Formula & System & Theory & IAO-derived charge of the germanium center [e] & Charge of the departing Si atom in the intrinsic atomic orbital basis [e] \\
\hline
the third transition state in the aqueous cleavage of the Ge-Si bond of Ge(SiH3)(OH)2-SiH3 (a cluster model of SiGe) by OH⁻ & 6 further explicit waters, etchant at 1 mol/L, associative path; at this point: H transfer & ωB97M-V/SMD//B3LYP-D4 & 1.29 & -0.04 \\